- tetragonal TiCrCo$_2$ (P4/mmm), neutral point defect V$_\text{Co}$, cell size N$_{atoms}$ = 32: SOGGA11 density of states N(E) averaged over approximately E$_F$ ± 0.4 eV 0.927 states/eV per atom, spin polarization near the Fermi level 49.92 %, net spin magnetisation per cell 29.09 Bohr magnetons, largest single-site spin moment (m$_{max}$) 2.183 Bohr magnetons